Simulation summary

Formula & Space group & Theory & Remark & Result & expt. \\
\hline
HfAsTe & Immm & Boltzmann equation in r²SCAN & without scattering by electrons; metallic, and in good metals electrons carry most of the heat; the lattice part leaves out scattering by electrons, so may be too high & κL anisotropy (max/min) at 300 K from the r²SCAN phonon BTE 1.43; r2SCAN BTE phonon thermal conductivity κph in the direction of poorest heat conduction at 300 K 9.72 W/(m K); lattice thermal conductivity (κxx + κyy + κzz)/3 at 300 K (r2SCAN, BTE) 12.31 W/(m K) & - \\
Hf3CuN & Cmcm & Boltzmann equation in r²SCAN & without scattering by electrons; metallic, and in good metals electrons carry most of the heat; the lattice part leaves out scattering by electrons, so may be too high & κL anisotropy (max/min) at 300 K from the r²SCAN phonon BTE 1.82; r2SCAN BTE phonon thermal conductivity κph in the direction of poorest heat conduction at 300 K 6.28 W/(m K); lattice thermal conductivity (κxx + κyy + κzz)/3 at 300 K (r2SCAN, BTE) 9.55 W/(m K); isotropically averaged lattice contribution to the thermal conductivity for a crystallite size of 20 nm at 300 K (DFT, r2SCAN) 3.48 W/(m K) & - \\
PdSe & P42/mmc & Boltzmann equation in r²SCAN & without scattering by electrons & κL anisotropy (max/min) at 300 K from the r²SCAN phonon BTE 1.45; r2SCAN BTE phonon thermal conductivity κph in the direction of poorest heat conduction at 300 K 12.05 W/(m K); r2SCAN direction-averaged lattice thermal conductivity κL at 300 K 15.7 W/(m K) & - \\
Al8SbAs7 & F-43m & Boltzmann equation in r²SCAN & - & κL anisotropy (max/min) at 300 K from the r²SCAN phonon BTE 1.00; r2SCAN BTE phonon thermal conductivity κph in the direction of poorest heat conduction at 300 K 57.05 W/(m K); r2SCAN BTE mode-averaged phonon linewidth normalized by frequency at 300 K 0.28 %; r2SCAN direction-averaged lattice thermal conductivity κL at 300 K 57.0 W/(m K) & - \\
wolframite NiWO4 & - & Boltzmann equation in r²SCAN & without scattering by spins & κL anisotropy (max/min) at 300 K from the r²SCAN phonon BTE 1.73; r2SCAN BTE phonon thermal conductivity κph in the direction of poorest heat conduction at 300 K 7.06 W/(m K); r2SCAN direction-averaged lattice thermal conductivity κL at 300 K 9.3 W/(m K) & - \\
W5N6 & P63/mcm & Boltzmann equation in r²SCAN & without scattering by electrons; metallic, and in good metals electrons carry most of the heat; the lattice part leaves out scattering by electrons, so may be too high & κL anisotropy (max/min) at 300 K from the r²SCAN phonon BTE 1.32; r2SCAN BTE phonon thermal conductivity κph in the direction of poorest heat conduction at 300 K 44.73 W/(m K); lattice thermal conductivity (κxx + κyy + κzz)/3 at 300 K (r2SCAN, BTE) 54.40 W/(m K); isotropically averaged lattice contribution to the thermal conductivity for a crystallite size of 20 nm at 300 K (DFT, r2SCAN) 9.88 W/(m K) & - \\
Mg2HgTe3 & Cc & Boltzmann equation in r²SCAN+rVV10 & - & κL anisotropy (max/min) at 300 K from the r²SCAN phonon BTE 1.27; r2SCAN BTE phonon thermal conductivity κph in the direction of poorest heat conduction at 300 K 1.01 W/(m K); r2SCAN BTE mode-averaged phonon linewidth normalized by frequency at 300 K 2.85 %; lattice thermal conductivity (κxx + κyy + κzz)/3 at 300 K (r2SCAN, BTE) 1.19 W/(m K); mean phonon thermal conductivity κph at 300 K and 20 nm grain size calculated using r2SCAN with van der Waals corrections 0.477 W/(m K) & - \\
Gd2O2Te & I4/mmm & Boltzmann equation in r²SCAN & without scattering by spins & κL anisotropy (max/min) at 300 K from the r²SCAN phonon BTE 3.42; r2SCAN BTE phonon thermal conductivity κph in the direction of poorest heat conduction at 300 K 1.94 W/(m K); r2SCAN direction-averaged lattice thermal conductivity κL at 300 K 5.07 W/(m K) & - \\
M-type GdTaO4 & - & Boltzmann equation in r²SCAN & without scattering by spins & κL anisotropy (max/min) at 300 K from the r²SCAN phonon BTE 1.46; r2SCAN BTE phonon thermal conductivity κph in the direction of poorest heat conduction at 300 K 4.34 W/(m K); lattice thermal conductivity (κxx + κyy + κzz)/3 at 300 K (r2SCAN, BTE) 5.48 W/(m K) & - \\
Mg4CdSe5 & P3m1 & Boltzmann equation in r²SCAN+rVV10 & - & κL anisotropy (max/min) at 300 K from the r²SCAN phonon BTE 2.72; r2SCAN BTE phonon thermal conductivity κph in the direction of poorest heat conduction at 300 K 3.68 W/(m K); r2SCAN BTE mode-averaged phonon linewidth normalized by frequency at 300 K 1.11 %; lattice thermal conductivity (κxx + κyy + κzz)/3 at 300 K (r2SCAN, BTE) 7.90 W/(m K) & - \\
SrCaCoN2 & C2/m & Boltzmann equation in r²SCAN & without scattering by spins & κL anisotropy (max/min) at 300 K from the r²SCAN phonon BTE 1.31; r2SCAN BTE phonon thermal conductivity κph in the direction of poorest heat conduction at 300 K 3.96 W/(m K); r2SCAN direction-averaged lattice thermal conductivity κL at 300 K 4.53 W/(m K) & - \\
α-Gd2Mo3O12 & - & Boltzmann equation in r²SCAN & without scattering by spins & κL anisotropy (max/min) at 300 K from the r²SCAN phonon BTE 1.19; r2SCAN BTE phonon thermal conductivity κph in the direction of poorest heat conduction at 300 K 0.88 W/(m K); r2SCAN direction-averaged lattice thermal conductivity κL at 300 K 0.973 W/(m K) & - \\
Y2CTe & P63/mmc & Boltzmann equation in r²SCAN & without scattering by electrons; metallic, and in good metals electrons carry most of the heat; the lattice part leaves out scattering by electrons, so may be too high & κL anisotropy (max/min) at 300 K from the r²SCAN phonon BTE 1.14; r2SCAN BTE phonon thermal conductivity κph in the direction of poorest heat conduction at 300 K 5.31 W/(m K); lattice thermal conductivity (κxx + κyy + κzz)/3 at 300 K (r2SCAN, BTE) 5.55 W/(m K) & - \\
Ca2FeTaO6 & P21/m & Boltzmann equation in r²SCAN & without scattering by spins & κL anisotropy (max/min) at 300 K from the r²SCAN phonon BTE 1.34; r2SCAN BTE phonon thermal conductivity κph in the direction of poorest heat conduction at 300 K 3.48 W/(m K); r2SCAN direction-averaged lattice thermal conductivity κL at 300 K 4.04 W/(m K) & - \\
MgBeTe2 & I-42d & Boltzmann equation in r²SCAN+rVV10 & - & κL anisotropy (max/min) at 300 K from the r²SCAN phonon BTE 1.13; r2SCAN BTE phonon thermal conductivity κph in the direction of poorest heat conduction at 300 K 14.19 W/(m K); mean phonon Γ/ω (r2SCAN+vdW, 300 K) 0.5 %; lattice thermal conductivity (κxx + κyy + κzz)/3 at 300 K (r2SCAN, BTE) 15.38 W/(m K) & - \\
CaZn7O8 & P3m1 & Boltzmann equation in r²SCAN & - & κL anisotropy (max/min) at 300 K from the r²SCAN phonon BTE 1.08; r2SCAN BTE phonon thermal conductivity κph in the direction of poorest heat conduction at 300 K 12.64 W/(m K); mean phonon Γ/ω (r2SCAN, 300 K) 1.4 %; lattice thermal conductivity (κxx + κyy + κzz)/3 at 300 K (r2SCAN, BTE) 12.98 W/(m K) & - \\
GeSiTe3 & P-31m & Boltzmann equation in r²SCAN+rVV10 & without scattering by electrons; metallic, and in good metals electrons carry most of the heat; the lattice part leaves out scattering by electrons, so may be too high & κL anisotropy (max/min) at 300 K from the r²SCAN phonon BTE 2.86; r2SCAN BTE phonon thermal conductivity κph in the direction of poorest heat conduction at 300 K 1.03 W/(m K) & - \\
V8O & P42/mnm & Boltzmann equation in r²SCAN & without scattering by electrons; metallic, and in good metals electrons carry most of the heat; the lattice part leaves out scattering by electrons, so may be too high & κL anisotropy (max/min) at 300 K from the r²SCAN phonon BTE 1.97; r2SCAN BTE phonon thermal conductivity κph in the direction of poorest heat conduction at 300 K 29.22 W/(m K); r2SCAN direction-averaged lattice thermal conductivity κL at 300 K 38.68 W/(m K) & - \\
BeGeAs2 & I-42d & Boltzmann equation in r²SCAN & - & κL anisotropy (max/min) at 300 K from the r²SCAN phonon BTE 1.02; r2SCAN BTE phonon thermal conductivity κph in the direction of poorest heat conduction at 300 K 45.25 W/(m K); mean phonon Γ/ω (r2SCAN, 300 K) 0.2 %; lattice thermal conductivity (κxx + κyy + κzz)/3 at 300 K (r2SCAN, BTE) 45.99 W/(m K) & - \\
sphalerite-type CdTe & - & Boltzmann equation in r²SCAN+rVV10 & - & κL anisotropy (max/min) at 300 K from the r²SCAN phonon BTE 1.00; r2SCAN BTE phonon thermal conductivity κph in the direction of poorest heat conduction at 300 K 5.39 W/(m K); mean phonon Γ/ω (r2SCAN+vdW, 300 K) 2.7 %; lattice thermal conductivity (κxx + κyy + κzz)/3 at 300 K (r2SCAN, BTE) 5.39 W/(m K) & thermal conductivity = 5.85 W/(m K) (sphalerite, 300 K) \\
Y2MnFeO6 & P21/c & Boltzmann equation in r²SCAN & without scattering by electrons or spins & κL anisotropy (max/min) at 300 K from the r²SCAN phonon BTE 1.30; r2SCAN BTE phonon thermal conductivity κph in the direction of poorest heat conduction at 300 K 3.62 W/(m K); lattice thermal conductivity (κxx + κyy + κzz)/3 at 300 K (r2SCAN, BTE) 4.08 W/(m K) & - \\
MgZn4S5 & P3m1 & Boltzmann equation in r²SCAN & - & κL anisotropy (max/min) at 300 K from the r²SCAN phonon BTE 1.76; r2SCAN BTE phonon thermal conductivity κph in the direction of poorest heat conduction at 300 K 13.07 W/(m K); r2SCAN BTE mode-averaged phonon linewidth normalized by frequency at 300 K 1.66 %; lattice thermal conductivity (κxx + κyy + κzz)/3 at 300 K (r2SCAN, BTE) 19.66 W/(m K); isotropically averaged lattice contribution to the thermal conductivity for a crystallite size of 20 nm at 300 K (DFT, r2SCAN) 3.45 W/(m K) & - \\
Y2CSe & R-3m & Boltzmann equation in r²SCAN & without scattering by electrons & κL anisotropy (max/min) at 300 K from the r²SCAN phonon BTE 1.03; r2SCAN BTE phonon thermal conductivity κph in the direction of poorest heat conduction at 300 K 9.49 W/(m K); r2SCAN direction-averaged lattice thermal conductivity κL at 300 K 9.6 W/(m K) & - \\
CdAlSbTe & R3m & Boltzmann equation in r²SCAN+rVV10 & - & κL anisotropy (max/min) at 300 K from the r²SCAN phonon BTE 1.40; r2SCAN BTE phonon thermal conductivity κph in the direction of poorest heat conduction at 300 K 6.47 W/(m K); mean phonon Γ/ω (r2SCAN+vdW, 300 K) 1.0 %; lattice thermal conductivity (κxx + κyy + κzz)/3 at 300 K (r2SCAN, BTE) 8.18 W/(m K) & - \\